Compound; Space group; System; Functional; Remark; VBM depth below vacuum [eV]
(001)-oriented NbF4 surface; I4/mmm, No. 139; F termination above NbF2, from the bulk band edges; HSE06 hybrid DFT; -; 7.34
BaS3; P21212; (010) surface, ending in half a plane of S over S, from the bulk band edges; r2SCAN+rVV10; -; 5.81
(111)-oriented monoclinic NbAlO4 surface; -; O termination above NbO and Al, from the bulk band edges; r2SCAN meta-GGA; -; 7.67
(112)-oriented SrBa3F8 surface; I4/mmm, No. 139; F termination above 3 F, from the bulk band edges; r2SCAN meta-GGA; -; 7.89
(001)-oriented Au2MgF8 surface; P2_1/c, No. 14; F termination above F and Au, from the bulk band edges; HSE06 hybrid DFT; -; 10.54
HgCN2; P21/c; (001) surface, ending in N over N and C, from the bulk band edges; r2SCAN+rVV10; -; 5.27
(110)-oriented MoCa6O8 surface; I4/mmm, No. 139; O termination above Ca4O2, from the bulk band edges; r2SCAN+U; -; 3.05
(101)-oriented ZnPrSbO surface; P4/nmm, No. 129; Pr termination above ZnO, from the bulk band edges; r2SCAN meta-GGA; 4f levels left out; 2.88